Computed values

Compound & Symmetry & Case & Method & Remark & Result \\
\hline
V_O carrying 2 extra H atoms near the amorphous HfO$_2$/single-layer MoS$_2$ interface & - & distance from interface 1 into the amorphous HfO$_2$: 1.1 Å & r2SCAN+rVV10 & one site in one model; the passivant doesn't stay bonded at the defect; the defect moves or rebonds away from this site; the same calculation in HSE06 missed its lab check & defect level (+4/+2) above the valence band edge of monolayer MoS$_2$ 1.72 eV \\
H at an interstitial site in amorphous In-Ti oxide (In:Ti = 5:1 at. ratio) & - & H attached to In (1.90 Å) and a second In (1.97 Å), 2.42 Å from the closest O, charge state q = -1 & DFT-r2SCAN & a learned potential made the glass; this method's wavenumbers just missed their lab check & wavenumber of the stiffest harmonic H mode 1552 cm^-1; Bader charge of the hydrogen atom -0.51 e \\
InGaAs2 & - & recoiling As atom, CuAu-ordered zinc blende structure, bonded to 2 Ga and 2 In, 144-atom cell at 0 K, kicked along [-1 0.25 0.08], 41° from pointing at a bonded neighbour, on a line that passes 1.6 Å from the Ga atom 1.9 Å ahead, one trajectory after a recoil of 17.2 eV & r2SCAN molecular dynamics & - & PKA displacement at t = 60.73 fs 3.05 Å; PKA displacement at t = 88.75 fs 3.71 Å; PKA displacement at t = 135.74 fs 4.10 Å; PKA displacement at t = 203.97 fs 4.59 Å; PKA displacement at t = 305.68 fs 4.36 Å; PKA displacement at t = 452.74 fs 3.96 Å \\
the reaction AlH3(N(CH3)3)* → AlH2(N(CH3)3)* + H* on Al/Sc-terminated Al3Sc(111) precovered with 2.5 (MeCp) per nm² & - & 2.03 nm² cell & rev-vdW-DF2 & the surface itself rearranges; may include a further rebuilding of the surface & Al–H distance in the transition state, breaking bond 2.29 Å; absolute value of the transition-state imaginary frequency, frozen slab 241 cm^-1; net atomic Bader charges summed over the adsorbate in the transition state -0.60 e; zero-point energy contribution to the forward activation barrier -0.05 eV \\
H in place of one Mo atom 2.3 Å below the stepped Mo(321) surface & - & H sits at the side of the vacancy, whose formation is included & rev-vdW-DF2 & metastable, as a structure with a displaced host atom lies over 1 eV lower & z(H) − z(top atoms of clean surface) -1.56 Å; H displacement from the ideal lattice site 1.12 Å; minimum H–Mo interatomic distance 1.82 Å; Bader effective charge of H -0.30 e; maximum host-atom displacement Δr$_{max}$ 0.11 Å \\
amorphous-phase WO$_3$ & - & reaction W-O + HF → W-F + H-O of one molecule with one W-O bond, reactant geometry with the molecule by one typical bond, r(W–O) = 1.94 Å, θ(W–O–W) = 121°, CN(attacked W) = 6 O, CN(leaving O) = 2 W & r2SCAN+rVV10 & a learned potential made the glass; its cells are open ones, with large voids & distance of the departing oxygen atom from the attacked tungsten atom 1.94 Å; internuclear distance r between the attacked tungsten and the fluorine of the attacking molecule 3.46 Å; separation of the migrating hydrogen from the molecule-derived fluorine 0.94 Å; distance of the transferred hydrogen atom from the leaving oxygen atom 3.12 Å \\
gas-phase dissociative ionization e⁻ + S(OH)(OtBu) → S(OH) + OtBu⁺ (rearranged) + 2 e⁻ & - & - & r2SCAN-D4//ωB97X-D3(BJ) & not checked against measurements & thermochemical threshold at 0 K 8.57 eV \\
amorphous gallium zinc oxide with an atomic Ga:Zn ratio of 1:1 & - & O atom (bonded to 2 Ga and 1 Zn at 1.84 to 1.98 Å), defect-free, melt-quenched sample 3 & LAK on r2SCAN geometries & such values missed their lab check; a learned potential made the glass & ¹⁷O QCC (C_Q) 4.02 MHz \\
BN & F-43m & Cr on B's site, charge 0, spin 3/2, about C2v symmetry, nucleus: B with 4 N at 1.53 to 1.58 Å, 2.6 Å from the atom with the most spin, mean of 2 alike & DFT-HSE06 & - & nuclear quadrupole coupling constant of ¹¹B 0.27 MHz; η$_{EFG}$ 0.46; net spin within the atom's Voronoi cell 0.012 electrons; site-projected net spin of s character (PAW sphere) 0.003 electrons; atomic p spin population ρ$_p$ (PAW sphere) 0.007 electrons \\
Os (0001) & P6$_3$/mmc & slab thickness 17.3 Å, relaxed 1×1 surface cell, interlayer spacing at the cut 2.16 Å, Os at a depth of 2.08 Å from the outermost atom & DFT-r2SCAN & - & outward displacement from the ideal bulk position 0.01 Å; in-plane displacement from the bulk position 0.00 Å; net Bader charge 0.09 e; nearest-neighbor Os-Os distance 2.611 Å \\
monoclinic Ga$_2$O$_3$ & - & Al$_{Ga}$–Ca$_{Ga}$, charge -1, on the Ga site with 6 O at 1.94 to 2.07 Å, atom: Ca with 6 O at 2.16 to 2.32 Å, part of the defect & HSE06 ΔSCF on r2SCAN geometries & such values missed their lab check, which had only other elements & Ca 2p core-level binding energy shift relative to substitutional Ca on the Ga site in charge state -1 0.01 eV \\
wet-etch step in which HF in water breaks the Si–Si bond of the SiH$_3$-SiH$_3$ model of silicon & - & 1 extra explicit H2O, 1 M etchant, direct path, no adduct & LC-ωPBE-D3(BJ)/SMD//B3LYP-D4 & this method missed its lab check & free energy of the pre-reaction complex with respect to the isolated reactants at 25 °C 27.0 kJ/mol; product-complex free energy at 25 °C, referenced to the free reactants -54.2 kJ/mol \\
gaseous Hf(OMe)4(OMe2) & - & name: (dimethyl ether)tetramethoxohafnium & binary-encounter-Bethe (BEB) theory on Hartree-Fock orbitals with an ωB97M-V threshold & not checked against measurements & total ionization cross section at an incident electron energy of 10 eV 0.230 Å²; total ionization cross section at an incident electron energy of 12 eV 0.997 Å²; total ionization cross section at an incident electron energy of 15 eV 3.16 Å²; total ionization cross section at an incident electron energy of 20 eV 8.61 Å²; total ionization cross section at an incident electron energy of 30 eV 17.7 Å²; total ionization cross section at an incident electron energy of 50 eV 26.1 Å² \\
Q³ α-cristobalite SiO$_2$(101) surface (4.9 SiOH nm⁻²) & - & band of the symmetric C-H stretch of CH3 bonded to C (3 modes per cell) at the reacting site after the step O-H* + Hf(OEt)4 → O-Hf(OEt)3* + EtOH, cell covering 1.6 square nanometres & rev-vdW-DF2 & such values missed their lab check in r2SCAN+rVV10; the product may have lower forms & ω$_{harm}$ (intensity-weighted mean) 2934 cm^-1 \\
bare W(110) & - & Si atom (bonded to H, and to 3 W of the surface) of intact adsorbed Si2H6, coverage 0.88 per nm² & r2SCAN on r2SCAN+rVV10 geometries & partly dissociated, with a bond stretched by over 18%; at best metastable, as a reacted form is lower & net Bader charge of the silicon atom in the ground state 1.10 e; Q$_{Bader}$ of Si (final state, incl. core-hole charge) 0.12 e; change in adsorbate Bader electron population from the ground state to the core-hole state (overestimates electron transfer) 1.60 \\
Ni3Al & Pm-3m & L12 structure, in shear on (111) along [-1-12], other stresses relaxed & RPBE & the same calculation in PBEsol missed its lab check; in PBEsol an instability sets in before the peak & ideal shear strength (first maximum of the true stress) 15.3 GPa \\
aqueous Si(NH$_2$)(OH)$_2$-OSiH$_3$ + H$_3$PO$_4$ + H$_3$O⁺ reaction (Si–O cleavage, silicon oxynitride cluster model) & - & 3 extra explicit H2O, [preassociated etchant] = 1 M, associative alternative to the lowest-energy path found & r2SCAN-D4/SMD//B3LYP-D4 & this method missed its lab check & Gibbs energy of activation at 25 °C taken as the largest increase from the reactants or any preceding minimum 62.8 kJ/mol \\
initially bare Si(111)-(2×2) adatom–rest-atom surface after adsorption of 2.0 HCl per nm² & - & removal of one surface atom as SiCl(g), simulation cell with a 1.53 nm² cross-section parallel to the surface & HSE06//r2SCAN+rVV10 & not checked against measurements; a rebuilt layer, which a real surface needn't reach; an upper bound & minimum removal energy over the sites sampled, any ligands coming from the surface 4.54 eV \\
bare Co(0001) surface & - & ordered monolayer of the carboxylic acid C19H38O2 (R-COOH → RCOO* + ½ H2, R = octadecyl), molecular coverage 4.76 nm⁻², 1 per periodic cell & rev-vdW-DF2 & this kind of calculation missed its lab check & monolayer thickness d between the uppermost atoms of the uncoated substrate and of the molecules, neglecting H 21.6 Å \\
bare WC(0001), ending in W & - & ordered monolayer of the amine C4H11N (R-NH2 → RNH2*, R = butyl), molecular coverage 3.9 nm⁻², 2 per periodic cell & r2SCAN+rVV10 on rev-vdW-DF2 geometries & not checked against measurements & reaction energy per molecule relative to the uncoated surface and gas-phase molecules (negative = favorable) -1.50 eV; work function of the bare surface 5.15 eV \\
Cu$_2$O & Pn$\bar{3}$m & Cl$_{O}$–Cl$_{O}$, charge 0, atom: Cl with 6 Cu at 2.33 to 2.75 Å and 1 O at 2.84 Å, part of the defect & r2SCAN ΔSCF & such values missed their lab check, which had only other elements; less sure, as charge may have moved towards the hole & Cl 2p core-level binding energy shift relative to substitutional Cl on the O site in charge state +1 -3.11 eV; final-state contribution to the Cl 2p core-level shift relative to Cl on the O site in charge state +1 -0.07 eV \\
hydrogen interstitial in the subsurface region of Pd(111) & - & 9 H* per cell, areal density 15.1 nm⁻², weakest-binding one moved to its minimum-energy site 2.15–4.3 Å under the surface, other H* staying adsorbed & rev-vdW-DF2 & - & H vibrational frequency (lowest of three modes, frozen lattice) 302 cm^-1; middle of the three vibrational frequencies of H (host atoms fixed) 308 cm^-1; H local vibrational mode (LVM) frequency, highest of three, host frozen 362 cm^-1 \\
rearranged form of bare C54-TiSi2(001), after adsorbing 7.7 S per nm² & - & removal of one surface atom as SiS(g), 1.57 nm² cell & r2SCAN+rVV10 & not checked against measurements; a rebuilt layer, which a real surface needn't reach; an upper bound & minimum removal energy over the sites sampled, any ligands coming from the surface 3.30 eV \\
RhAl & Pm-3m & Nb migration by the vacancy mechanism, on Rh's site, paired with a vacancy of Rh & PBEsol on r2SCAN geometries & - & Nb magnetic moment in the lowest-energy configuration 0 Bohr magnetons \\